Calculated properties

When the Ti–Ir pair (neutral atoms, isolated) (most stable electronic state found) is calculated with scalar-relativistic r2SCAN, the energy gap between the two lowest electronic configurations found at 0.35 Å is 0.02 eV, the energy gap between the two lowest electronic configurations found at 0.45 Å is 0.13 eV, the energy gap between the two lowest electronic configurations found at 0.5 Å is 0.12 eV, the energy gap between the two lowest electronic configurations found at 0.7 Å is 0.92 eV, the energy gap between the two lowest electronic configurations found at 0.8 Å is 0.87 eV and the energy gap between the two lowest electronic configurations found at 0.9 Å is 0.85 eV.
When the Sc–Hg pair (neutral atoms, isolated) (most stable electronic state found) is calculated with scalar-relativistic r2SCAN, the energy gap between the two lowest electronic configurations found at 2.8 Å is 0.07 eV.
We ran scalar-relativistic r2SCAN on the Se–Kr pair (neutral atoms, isolated) (most stable electronic state found) and found that its energy gap between the two lowest electronic configurations found at 0.3 Å is 0.92 eV, its energy gap between the two lowest electronic configurations found at 0.35 Å is 0.95 eV, its energy gap between the two lowest electronic configurations found at 0.4 Å is 0.30 eV, its energy gap between the two lowest electronic configurations found at 0.5 Å is 0.95 eV, its energy gap between the two lowest electronic configurations found at 0.6 Å is 0.93 eV and its energy gap between the two lowest electronic configurations found at 0.7 Å is 0.54 eV.
When the Sb–Ta pair (neutral atoms, isolated) (most stable electronic state found) is calculated with scalar-relativistic r2SCAN, the energy gap between the two lowest electronic configurations found at 1.4 Å is 0.72 eV, the energy gap between the two lowest electronic configurations found at 1.5 Å is 0.36 eV, the energy gap between the two lowest electronic configurations found at 1.6 Å is 0.03 eV, the energy gap between the two lowest electronic configurations found at 1.8 Å is 0.14 eV, the energy gap between the two lowest electronic configurations found at 2 Å is 0.06 eV and the energy gap between the two lowest electronic configurations found at 2.2 Å is 0.08 eV.
We ran scalar-relativistic r2SCAN on the Cl–Cd pair (neutral atoms, isolated) (most stable electronic state found) (remark: the basis may hold a barely bound electron too tightly) and found that its energy gap between the two lowest electronic configurations found at 0.45 Å is 0.81 eV.
When an isolated pair of neutral F and I atoms (lowest electronic state found) is calculated with scalar-relativistic r2SCAN, the energy gap between the two lowest electronic configurations found at 0.3 Å is 0.09 eV and the energy gap between the two lowest electronic configurations found at 0.7 Å is 0.90 eV.
When the F–Pb pair (neutral atoms, isolated) (most stable electronic state found) is calculated with scalar-relativistic r2SCAN, the energy gap between the two lowest electronic configurations found at 0.25 Å is 0.59 eV, the energy gap between the two lowest electronic configurations found at 0.3 Å is 0.39 eV, the energy gap between the two lowest electronic configurations found at 0.35 Å is 0.87 eV, the energy gap between the two lowest electronic configurations found at 0.6 Å is 0.07 eV, the energy gap between the two lowest electronic configurations found at 0.7 Å is 0.56 eV and the energy gap between the two lowest electronic configurations found at 0.8 Å is 0.68 eV.
We ran scalar-relativistic r2SCAN on the P–Rh pair (neutral atoms, isolated) (most stable electronic state found) and found that its energy gap between the two lowest electronic configurations found at 1.3 Å is 0.03 eV, its energy gap between the two lowest electronic configurations found at 1.4 Å is 0.22 eV, its energy gap between the two lowest electronic configurations found at 1.5 Å is 0.32 eV, its energy gap between the two lowest electronic configurations found at 1.6 Å is 0.32 eV, its energy gap between the two lowest electronic configurations found at 1.8 Å is 0.17 eV and its energy gap between the two lowest electronic configurations found at 2 Å is 0.06 eV.
We ran scalar-relativistic r2SCAN on the Na–Hf pair (neutral atoms, isolated) (most stable electronic state found) and found that its energy gap between the two lowest electronic configurations found at 0.3 Å is 0.24 eV, its energy gap between the two lowest electronic configurations found at 0.35 Å is 0.44 eV, its energy gap between the two lowest electronic configurations found at 0.4 Å is 0.34 eV, its energy gap between the two lowest electronic configurations found at 0.45 Å is 0.28 eV, its energy gap between the two lowest electronic configurations found at 0.5 Å is 0.27 eV and its energy gap between the two lowest electronic configurations found at 0.6 Å is 0.48 eV.
We ran scalar-relativistic r2SCAN on an isolated pair of neutral W and Re atoms (lowest electronic state found) and found that its energy gap between the two lowest electronic configurations found at 0.45 Å is 0.59 eV, its energy gap between the two lowest electronic configurations found at 0.5 Å is 0.08 eV, its energy gap between the two lowest electronic configurations found at 0.6 Å is 0.74 eV, its energy gap between the two lowest electronic configurations found at 0.7 Å is 0.48 eV, its energy gap between the two lowest electronic configurations found at 0.8 Å is 0.23 eV and its energy gap between the two lowest electronic configurations found at 0.9 Å is 0.05 eV.
We ran scalar-relativistic r2SCAN on an isolated pair of neutral N and Pb atoms (lowest electronic state found) and found that its energy gap between the two lowest electronic configurations found at 0.2 Å is 0.46 eV, its energy gap between the two lowest electronic configurations found at 0.25 Å is 0.37 eV, its energy gap between the two lowest electronic configurations found at 0.3 Å is 0.52 eV, its energy gap between the two lowest electronic configurations found at 0.35 Å is 0.80 eV, its energy gap between the two lowest electronic configurations found at 0.7 Å is 0.85 eV and its energy gap between the two lowest electronic configurations found at 0.8 Å is 0.08 eV.
When the K–Os pair (neutral atoms, isolated) (most stable electronic state found) is calculated with scalar-relativistic r2SCAN, the energy gap between the two lowest electronic configurations found at 0.9 Å is 0.78 eV, the energy gap between the two lowest electronic configurations found at 1.3 Å is 0.55 eV, the energy gap between the two lowest electronic configurations found at 1.4 Å is 0.11 eV, the energy gap between the two lowest electronic configurations found at 1.5 Å is 0.59 eV, the energy gap between the two lowest electronic configurations found at 1.8 Å is 0.64 eV and the energy gap between the two lowest electronic configurations found at 2 Å is 0.22 eV.
We ran scalar-relativistic r2SCAN on the Sb–Cs pair (neutral atoms, isolated) (most stable electronic state found) and found that its energy gap between the two lowest electronic configurations found at 0.35 Å is 0.66 eV, its energy gap between the two lowest electronic configurations found at 0.4 Å is 0.74 eV, its energy gap between the two lowest electronic configurations found at 0.7 Å is 0.79 eV, its energy gap between the two lowest electronic configurations found at 0.8 Å is 0.51 eV, its energy gap between the two lowest electronic configurations found at 0.9 Å is 0.14 eV and its energy gap between the two lowest electronic configurations found at 2.4 Å is 0.63 eV.
We ran scalar-relativistic r2SCAN on the Cu–Kr pair (neutral atoms, isolated) (most stable electronic state found) and found that its energy gap between the two lowest electronic configurations found at 0.25 Å is 0.45 eV, its energy gap between the two lowest electronic configurations found at 0.4 Å is 0.14 eV, its energy gap between the two lowest electronic configurations found at 0.45 Å is 0.95 eV, its energy gap between the two lowest electronic configurations found at 0.5 Å is 0.09 eV and its energy gap between the two lowest electronic configurations found at 0.6 Å is 0.28 eV.
We ran scalar-relativistic r2SCAN on the He–Se pair (neutral atoms, isolated) (most stable electronic state found) and found that its energy gap between the two lowest electronic configurations found at 1.6 Å is 0.70 eV, its energy gap between the two lowest electronic configurations found at 1.8 Å is 0.32 eV, its energy gap between the two lowest electronic configurations found at 2 Å is 0.86 eV, its energy gap between the two lowest electronic configurations found at 2.2 Å is 0.50 eV, its energy gap between the two lowest electronic configurations found at 2.4 Å is 0.29 eV and its energy gap between the two lowest electronic configurations found at 2.6 Å is 0.16 eV.
We ran scalar-relativistic r2SCAN on an isolated pair of neutral C and Ba atoms (lowest electronic state found) and found that its energy gap between the two lowest electronic configurations found at 0.15 Å is 0.15 eV, its energy gap between the two lowest electronic configurations found at 0.2 Å is 0.14 eV, its energy gap between the two lowest electronic configurations found at 0.25 Å is 0.15 eV, its energy gap between the two lowest electronic configurations found at 0.5 Å is 0.68 eV, its energy gap between the two lowest electronic configurations found at 0.7 Å is 0.81 eV and its energy gap between the two lowest electronic configurations found at 1.6 Å is 0.98 eV.
We ran scalar-relativistic r2SCAN on the In–Sn pair (neutral atoms, isolated) (most stable electronic state found) and found that its energy gap between the two lowest electronic configurations found at 2.4 Å is 0.63 eV.
When the Y–Pd pair (neutral atoms, isolated) (most stable electronic state found) is calculated with scalar-relativistic r2SCAN, the energy gap between the two lowest electronic configurations found at 0.7 Å is 0.60 eV, the energy gap between the two lowest electronic configurations found at 0.8 Å is 0.37 eV, the energy gap between the two lowest electronic configurations found at 0.9 Å is 0.50 eV, the energy gap between the two lowest electronic configurations found at 1 Å is 0.49 eV, the energy gap between the two lowest electronic configurations found at 1.1 Å is 0.42 eV and the energy gap between the two lowest electronic configurations found at 1.2 Å is 0.29 eV.
When an isolated pair of neutral H and Cd atoms (lowest electronic state found) is calculated with scalar-relativistic r2SCAN, the energy gap between the two lowest electronic configurations found at 0.6 Å is 0.62 eV and the energy gap between the two lowest electronic configurations found at 0.7 Å is 0.80 eV.
When the F–Tc pair (neutral atoms, isolated) (most stable electronic state found) is calculated with scalar-relativistic r2SCAN, the energy gap between the two lowest electronic configurations found at 0.5 Å is 0.67 eV, the energy gap between the two lowest electronic configurations found at 0.6 Å is 0.12 eV, the energy gap between the two lowest electronic configurations found at 0.7 Å is 0.51 eV, the energy gap between the two lowest electronic configurations found at 0.8 Å is 0.73 eV, the energy gap between the two lowest electronic configurations found at 0.9 Å is 0.99 eV and the energy gap between the two lowest electronic configurations found at 1.1 Å is 0.92 eV.
We ran scalar-relativistic r2SCAN on the Sc–I pair (neutral atoms, isolated) (most stable electronic state found) and found that its energy gap between the two lowest electronic configurations found at 1.3 Å is 0.12 eV, its energy gap between the two lowest electronic configurations found at 1.4 Å is 0.42 eV, its energy gap between the two lowest electronic configurations found at 1.5 Å is 0.55 eV, its energy gap between the two lowest electronic configurations found at 1.6 Å is 0.04 eV, its energy gap between the two lowest electronic configurations found at 1.8 Å is 0.19 eV and its energy gap between the two lowest electronic configurations found at 2 Å is 0.08 eV.
We ran scalar-relativistic r2SCAN on the Na–Ta pair (neutral atoms, isolated) (most stable electronic state found) and found that its energy gap between the two lowest electronic configurations found at 0.7 Å is 0.82 eV, its energy gap between the two lowest electronic configurations found at 1 Å is 0.87 eV, its energy gap between the two lowest electronic configurations found at 1.1 Å is 0.08 eV, its energy gap between the two lowest electronic configurations found at 1.2 Å is 0.70 eV, its energy gap between the two lowest electronic configurations found at 1.6 Å is 0.88 eV and its energy gap between the two lowest electronic configurations found at 1.8 Å is 0.45 eV.
We ran scalar-relativistic r2SCAN on the B–Nb pair (neutral atoms, isolated) (most stable electronic state found) and found that its energy gap between the two lowest electronic configurations found at 0.6 Å is 0.73 eV, its energy gap between the two lowest electronic configurations found at 0.7 Å is 0.75 eV, its energy gap between the two lowest electronic configurations found at 0.8 Å is 0.75 eV, its energy gap between the two lowest electronic configurations found at 0.9 Å is 0.75 eV, its energy gap between the two lowest electronic configurations found at 1 Å is 0.06 eV and its energy gap between the two lowest electronic configurations found at 1.2 Å is 0.77 eV.
When an isolated pair of neutral Ca and In atoms (lowest electronic state found) is calculated with scalar-relativistic r2SCAN, the energy gap between the two lowest electronic configurations found at 0.4 Å is 0.50 eV, the energy gap between the two lowest electronic configurations found at 0.45 Å is 0.20 eV, the energy gap between the two lowest electronic configurations found at 0.5 Å is 0.04 eV, the energy gap between the two lowest electronic configurations found at 0.7 Å is 0.35 eV, the energy gap between the two lowest electronic configurations found at 0.8 Å is 0.36 eV and the energy gap between the two lowest electronic configurations found at 0.9 Å is 0.39 eV.
When the Sc–Nb pair (neutral atoms, isolated) (most stable electronic state found) is calculated with scalar-relativistic r2SCAN, the energy gap between the two lowest electronic configurations found at 1.2 Å is 0.15 eV, the energy gap between the two lowest electronic configurations found at 1.3 Å is 0.60 eV, the energy gap between the two lowest electronic configurations found at 1.4 Å is 0.57 eV, the energy gap between the two lowest electronic configurations found at 1.5 Å is 0.56 eV, the energy gap between the two lowest electronic configurations found at 1.6 Å is 0.55 eV and the energy gap between the two lowest electronic configurations found at 1.8 Å is 0.08 eV.
When the W–Ir pair (neutral atoms, isolated) (most stable electronic state found) is calculated with scalar-relativistic r2SCAN, the energy gap between the two lowest electronic configurations found at 0.45 Å is 0.80 eV, the energy gap between the two lowest electronic configurations found at 0.5 Å is 0.88 eV, the energy gap between the two lowest electronic configurations found at 0.6 Å is 0.31 eV, the energy gap between the two lowest electronic configurations found at 0.7 Å is 0.24 eV, the energy gap between the two lowest electronic configurations found at 0.8 Å is 0.39 eV and the energy gap between the two lowest electronic configurations found at 0.9 Å is 0.37 eV.
When the Al–Hf pair (neutral atoms, isolated) (most stable electronic state found) is calculated with scalar-relativistic r2SCAN, the energy gap between the two lowest electronic configurations found at 0.9 Å is 0.47 eV, the energy gap between the two lowest electronic configurations found at 1 Å is 0.26 eV, the energy gap between the two lowest electronic configurations found at 1.1 Å is 0.05 eV, the energy gap between the two lowest electronic configurations found at 1.2 Å is 0.29 eV, the energy gap between the two lowest electronic configurations found at 1.3 Å is 0.15 eV and the energy gap between the two lowest electronic configurations found at 1.4 Å is 0.47 eV.
We ran scalar-relativistic r2SCAN on the S–Ba pair (neutral atoms, isolated) (most stable electronic state found) and found that its energy gap between the two lowest electronic configurations found at 1.1 Å is 0.58 eV, its energy gap between the two lowest electronic configurations found at 1.3 Å is 0.67 eV, its energy gap between the two lowest electronic configurations found at 1.4 Å is 0.02 eV, its energy gap between the two lowest electronic configurations found at 1.5 Å is 0.46 eV and its energy gap between the two lowest electronic configurations found at 1.6 Å is 0.48 eV.
When the Li–Tc pair (neutral atoms, isolated) (most stable electronic state found) is calculated with scalar-relativistic r2SCAN, the energy gap between the two lowest electronic configurations found at 1.4 Å is 0.12 eV, the energy gap between the two lowest electronic configurations found at 1.5 Å is 0.40 eV, the energy gap between the two lowest electronic configurations found at 1.6 Å is 0.53 eV, the energy gap between the two lowest electronic configurations found at 1.8 Å is 0.01 eV, the energy gap between the two lowest electronic configurations found at 2 Å is 0.36 eV and the energy gap between the two lowest electronic configurations found at 2.2 Å is 0.25 eV.
When an isolated pair of neutral Ge and Ir atoms (lowest electronic state found) is calculated with scalar-relativistic r2SCAN, the energy gap between the two lowest electronic configurations found at 2 Å is 0.53 eV.
We ran scalar-relativistic r2SCAN on the O–Ir pair (neutral atoms, isolated) (most stable electronic state found) and found that its energy gap between the two lowest electronic configurations found at 0.3 Å is 0.83 eV, its energy gap between the two lowest electronic configurations found at 0.35 Å is 0.54 eV, its energy gap between the two lowest electronic configurations found at 0.4 Å is 0.92 eV, its energy gap between the two lowest electronic configurations found at 0.6 Å is 0.21 eV, its energy gap between the two lowest electronic configurations found at 0.7 Å is 0.95 eV and its energy gap between the two lowest electronic configurations found at 1.4 Å is 0.73 eV.
When the Br–Mo pair (neutral atoms, isolated) (most stable electronic state found) is calculated with scalar-relativistic r2SCAN, the energy gap between the two lowest electronic configurations found at 1 Å is 0.15 eV, the energy gap between the two lowest electronic configurations found at 1.1 Å is 0.34 eV, the energy gap between the two lowest electronic configurations found at 1.2 Å is 0.50 eV, the energy gap between the two lowest electronic configurations found at 1.3 Å is 0.49 eV, the energy gap between the two lowest electronic configurations found at 1.4 Å is 0.25 eV and the energy gap between the two lowest electronic configurations found at 1.5 Å is 0.04 eV.